Crystal  Symmetry  Functional  Remark  Cell parameter along the c axis [Å]
rhombohedral TlLaInCuCl6  R3  GGA-PBEsol  doubtful  18.16